Computed values

When Te5Se (100) (C2) (5.9 Å slab) is calculated with GGA-PBEsol, the surface energy is 0.3 J/m2.

We ran revPBE on the (010) surface of InGa2P3 (Imm2) (17.7 Å film) (remark: doubtful: it includes the strain energy of another functional's geometry) and found that its surface energy is 0.6 J/m2.

When ordered K0.5Li0.5AuS (010) (Amm2) (11.7 Å slab) is calculated with GGA-PBE (remark: doubtful: the cells may differ in a second way, such as a distortion that only some of them made, so their differences needn't come from the stated change), the surface energy is 0.0 J/m2.

We ran DFT-LDA on ordered Cd0.5Zn0.5S (11-20) (R3m) (4.0 Å slab) (remark: doubtful: it includes the strain energy of another functional's geometry) and found that its surface energy is 0.5 J/m2.

We ran GGA-PBE on RuNiSi2 (100) (P21) (13.7 Å slab) (remark: doubtful: it includes the strain energy of another functional's geometry) and found that its surface energy is 2.4 J/m2.

When Cd2HgSeTe2 (11-20) (P3m1) (6.7 Å slab) is calculated with PET-OMAD-S (machine-learned potential), the surface energy is 0.2 J/m2.

We ran GGA-PBEsol on PtNiGe2 (010) (Pmc21) (11.9 Å slab) and found that its surface energy is 1.9 J/m2.

We ran GGA-PBE on MnFeCo2 (010) (Imm2) (4.0 Å slab) (remark: doubtful: it includes the strain energy of another functional's geometry) and found that its surface energy is 2.4 J/m2.

When ordered In0.75Ga0.25Te (100) (I-42m) (12.4 Å slab) is calculated with DFT-LDA (remark: doubtful: it includes the strain energy of another functional's geometry), the surface energy is 0.3 J/m2.

We ran PET-OMat-S (machine-learned potential) on the (11-20) surface of Ga5PAs4 (R3m) (4.0 Å film) and found that its surface energy is 0.5 J/m2.

When the (11-20) surface of Ga2O3 (R-3) (7.6 Å film) is calculated with PBE+D3 (remark: doubtful: it includes the strain energy of another functional's geometry), the surface energy is 1.2 J/m2.

When the (010) surface of Pb2O3 (P21/c) (8.6 Å film) is calculated with PET-OMat-S (machine-learned potential), the surface energy is 0.5 J/m2.

We ran PET-MAD-S 1.6 (machine-learned potential) on ordered Ta0.5Nb0.5 (010) (Cmmm) (18.5 Å slab) and found that its surface energy is 2.3 J/m2.

When LaAgF4 (11-20) (R-3m) (6.2 Å slab) is calculated with GGA-PBEsol, the surface energy is 0.5 J/m2.

When ordered CoGa0.5Al0.5 (110) (P4/mmm) (10.1 Å slab) is calculated with DFT-LDA (remark: doubtful: it includes the strain energy of another functional's geometry), the surface energy is 2.2 J/m2.

We ran vdW-DF-C09 on CaLaAlO4 (100) (I4mm) (7.4 Å slab) (remark: doubtful: it includes the strain energy of another functional's geometry) and found that its surface energy is 1.6 J/m2.